{"compound": "CoHf3Te2Ti3", "space_group": "P-62m", "method": "r2SCAN meta-GGA", "orbital-resolved DOS at EF for Hf 5d (eV⁻¹ per Hf atom)": 0.55, "orbital-resolved DOS at EF for Ti 3d (eV⁻¹ per Ti atom)": 1.03, "orbital-resolved DOS at EF for Co 3d (eV⁻¹ per Co atom)": 0.45, "orbital-resolved DOS at EF for Te 5s (eV⁻¹ per Te atom)": 0.007, "orbital-resolved DOS at EF for Te 5p (eV⁻¹ per Te atom)": 0.030}
{"compound": "fcc cerium", "method": "r2SCAN meta-GGA", "orbital-resolved DOS at EF for Ce 5d (eV⁻¹ per Ce atom)": 0.40, "orbital-resolved DOS at EF for Ce 4f (eV⁻¹ per Ce atom)": 1.01}
{"compound": "Au4Cu3Mn", "space_group": "Pmma", "method": "r2SCAN meta-GGA", "orbital-resolved DOS at EF for Mn 3d (eV⁻¹ per Mn atom)": 0.29, "orbital-resolved DOS at EF for Cu 3d (eV⁻¹ per Cu atom)": 0.092, "orbital-resolved DOS at EF for Au 5d (eV⁻¹ per Au atom)": 0.066}
{"compound": "Au4HfZn2", "space_group": "R-3m", "method": "r2SCAN meta-GGA", "orbital-resolved DOS at EF for Hf 5d (eV⁻¹ per Hf atom)": 1.17, "orbital-resolved DOS at EF for Au 5d (eV⁻¹ per Au atom)": 0.11, "orbital-resolved DOS at EF for Zn 3d (eV⁻¹ per Zn atom)": 0.007}
{"compound": "YGa2", "space_group": "P6/mmm", "method": "r2SCAN meta-GGA", "orbital-resolved DOS at EF for Y 4d (eV⁻¹ per Y atom)": 0.70, "orbital-resolved DOS at EF for Ga 4s (eV⁻¹ per Ga atom)": 0.012, "orbital-resolved DOS at EF for Ga 4p (eV⁻¹ per Ga atom)": 0.16}
{"compound": "CaCrN4Zr2", "space_group": "Cmcm", "method": "r2SCAN meta-GGA", "orbital-resolved DOS at EF for Ca 3d (eV⁻¹ per Ca atom)": 0.092, "orbital-resolved DOS at EF for Cr 3d (eV⁻¹ per Cr atom)": 0.81, "orbital-resolved DOS at EF for Zr 4d (eV⁻¹ per Zr atom)": 0.41, "orbital-resolved DOS at EF for N 2p (eV⁻¹ per N atom)": 0.12}
{"compound": "HfIn3Zr2", "space_group": "Cmmm", "method": "r2SCAN meta-GGA", "orbital-resolved DOS at EF for Hf 5d (eV⁻¹ per Hf atom)": 0.90, "orbital-resolved DOS at EF for Zr 4d (eV⁻¹ per Zr atom)": 0.89, "orbital-resolved DOS at EF for In 5s (eV⁻¹ per In atom)": 0.024, "orbital-resolved DOS at EF for In 5p (eV⁻¹ per In atom)": 0.17}
{"compound": "La2Ir4AlSi3", "space_group": "P-4m2", "method": "r2SCAN meta-GGA", "orbital-resolved DOS at EF for La 5d (eV⁻¹ per La atom)": 0.82, "orbital-resolved DOS at EF for La 4f (eV⁻¹ per La atom)": 0.10, "orbital-resolved DOS at EF for Ir 5d (eV⁻¹ per Ir atom)": 0.45, "orbital-resolved DOS at EF for Al 3p (eV⁻¹ per Al atom)": 0.56, "orbital-resolved DOS at EF for Si 3p (eV⁻¹ per Si atom)": 0.44}
{"compound": "Ni2PdY3", "space_group": "P4/mmm", "method": "r2SCAN meta-GGA", "orbital-resolved DOS at EF for Y 4d (eV⁻¹ per Y atom)": 0.61, "orbital-resolved DOS at EF for Ni 3d (eV⁻¹ per Ni atom)": 0.50, "orbital-resolved DOS at EF for Pd 4d (eV⁻¹ per Pd atom)": 0.16}
{"compound": "AcNiSi3", "space_group": "I4mm", "method": "r2SCAN meta-GGA", "orbital-resolved DOS at EF for Ac 6d (eV⁻¹ per Ac atom)": 0.14, "orbital-resolved DOS at EF for Ac 5f (eV⁻¹ per Ac atom)": 0.086, "orbital-resolved DOS at EF for Ni 3d (eV⁻¹ per Ni atom)": 0.19, "orbital-resolved DOS at EF for Si 3p (eV⁻¹ per Si atom)": 0.16}
{"compound": "CoTe4Ti2", "space_group": "C2/m", "method": "r2SCAN meta-GGA", "orbital-resolved DOS at EF for Co 3d (eV⁻¹ per Co atom)": 0.21, "orbital-resolved DOS at EF for Ti 3d (eV⁻¹ per Ti atom)": 1.34, "orbital-resolved DOS at EF for Te 5s (eV⁻¹ per Te atom)": 0.017, "orbital-resolved DOS at EF for Te 5p (eV⁻¹ per Te atom)": 0.17}
{"compound": "ErSi", "space_group": "Pnma", "method": "r2SCAN meta-GGA", "orbital-resolved DOS at EF for Er 5d (eV⁻¹ per Er atom)": 0.63, "orbital-resolved DOS at EF for Si 3p (eV⁻¹ per Si atom)": 0.14}
{"compound": "IrTi2V2", "space_group": "I4/mmm", "method": "r2SCAN meta-GGA", "orbital-resolved DOS at EF for Ti 3d (eV⁻¹ per Ti atom)": 0.63, "orbital-resolved DOS at EF for V 3d (eV⁻¹ per V atom)": 1.02, "orbital-resolved DOS at EF for Ir 5d (eV⁻¹ per Ir atom)": 0.23}
{"compound": "Au4Sb", "space_group": "Imma", "method": "r2SCAN meta-GGA", "orbital-resolved DOS at EF for Au 5d (eV⁻¹ per Au atom)": 0.076, "orbital-resolved DOS at EF for Sb 5s (eV⁻¹ per Sb atom)": 0.054, "orbital-resolved DOS at EF for Sb 5p (eV⁻¹ per Sb atom)": 0.46}
{"compound": "CuHfMgZr", "space_group": "P4mm", "method": "r2SCAN meta-GGA", "orbital-resolved DOS at EF for Hf 5d (eV⁻¹ per Hf atom)": 0.34, "orbital-resolved DOS at EF for Zr 4d (eV⁻¹ per Zr atom)": 0.37, "orbital-resolved DOS at EF for Cu 3d (eV⁻¹ per Cu atom)": 0.050}
{"compound": "CoGaSr", "space_group": "P4/nmm", "method": "r2SCAN+rVV10", "orbital-resolved DOS at EF for Sr 4d (eV⁻¹ per Sr atom)": 0.69, "orbital-resolved DOS at EF for Co 3d (eV⁻¹ per Co atom)": 0.63, "orbital-resolved DOS at EF for Ga 4s (eV⁻¹ per Ga atom)": 0.029, "orbital-resolved DOS at EF for Ga 4p (eV⁻¹ per Ga atom)": 0.60}